First-principles data

the splitting of adsorbed H2 into 2 adsorbed hydrogen atoms on the molybdenum (110) surface carrying 2.7 N(CH3)2 species per square nanometer (A = 1.12 nm²) was studied in RPBE//rev-vdW-DF2 (remark: an adsorbed state may be short-lived; the top lies below the separated reactants or products), where its forward activation barrier from the adsorbed reactant equals -0.04 eV.
Within r²SCAN+rVV10//rev-vdW-DF2, the dissociation of adsorbed RuO3 into adsorbed RuO2 and O on Ru(10-15) (remark: the same calculation in rev-vdW-DF2 missed its lab check; the barrier may be too low, as DFT didn't follow the whole path) is found to have a forward activation barrier from the adsorbed reactant of 0.15 eV and a transition-state energy relative to the gas-phase reactant of -6.87 eV.